Computed values

Formula & Space group & Case & Theory & Voronoi spin population of the atom [electrons] \\
\hline
diamond cubic Si & Fd$\bar{3}$m & (B$_{\mathrm{Si}}$ + Mn$_{\mathrm{i}}$) complex, charge 0, spin 2, about Cs symmetry, nucleus: Si with 4 Si at 2.35 to 2.47 Å and 1 Mn at 2.41 Å, 2.41 Å from the atom with the most spin & PBEsol on HSE06 geometries & 0.100 \\